DFT results

Compound, Case, Theory, Remark, Isotropic component of the ¹⁷⁷Hf hyperfine tensor [MHz], Dipolar ¹⁷⁷Hf hyperfine coupling constant T (A∥ = a_iso + 2T) [MHz]
m-hafnium oxide, "pair made of the O vacancy and a Nb dopant on a Hf site (VO–NbHf), charge -1, spin 1, on the O site with 4 Hf at a mean 2.20 Å, about C1 symmetry, nucleus: Hf with 6 O at 2.00 to 2.27 Å, 3.28 Å from the atom with the most spin", r2SCAN on HSE06 geometries, hardly checked against measurements for such a metal; the isotropic part lacks core polarization, -12.5, -0.97